Computed values

Compound  Symmetry  Method  Remark  Energy relative to the composition-weighted average of LiAg3ZrSe4 and LiCu3ZrSe4 in their P-43m forms [meV atom⁻¹]
Ag2CuLiSe4Zr  P-42m, #111  DFT-LDA  doubtful: it includes the strain energy of another functional's geometry  -13.99
AgCu2LiSe4Zr  P-42m, #111  TM  doubtful: the cell and its end members may not have kept one structure  -14.35